Q: What does r2SCAN+rVV10 give for the reaction O-H* + Ru(acac)3 → O-Ru(acac)2* + Hacac (Ru(acac)3 = tris(acetylacetonato)ruthenium) on hydroxylated monoclinic ZrO2(-111), with 4.5 bridging OH per nm² (1.33 nm² cell) (remark: this method missed its lab check on barriers; a lower, reacted state exists; crowded by its periodic images)?
A: The activation barrier (from the adsorbed state) is 0.85 eV.

Task: estimate the optB88-vdW//r2SCAN+rVV10 result for the reaction Si-H* + SiH3Cl → Si-Cl* + SiH4 on Si0.5Ge0.5(100)(2×1) at 1 ML H coverage (one H on each dimer atom) (cell footprint 1.22 nm²) (remark: r2SCAN+rVV10 missed its lab check on barriers; one random arrangement of the alloy).
Answer: activation barrier (from the adsorbed state) 1.59 eV and transition-state energy (relative to the separated reactants) 1.24 eV

Task: estimate the r2SCAN+rVV10 result for the reaction RuCp2 → C10H9Ru* + H* (by C-H scission; RuCp2 = bis(cyclopentadienyl)ruthenium) on unpassivated (010)-oriented NiSi (Pnma axes, with b the smallest lattice constant) (cell footprint 1.13 nm²) (remark: this method missed its lab check on barriers; a higher saddle may lie on the way; crowded by its periodic images; the adsorbed molecule has a nearly broken bond; the slab has a lower form).
Answer: activation barrier (from the adsorbed state) 1.51 eV

Task: estimate the optB88-vdW//r2SCAN+rVV10 result for the reaction O-H* + MoCl5 → O-MoCl4* + HCl on GaN(0001) with 3/4 ML OH and 1/4 ML H2O on the top-layer Ga atoms (cell footprint 1.05 nm²) (remark: r2SCAN+rVV10 missed its lab check on barriers; a higher saddle may lie on the way; a lower, reacted state exists; includes a surface proton's move; other bonds change too; the polar slab has an unscreened field; the slab has a lower form).
Answer: activation barrier (from the adsorbed state) 1.15 eV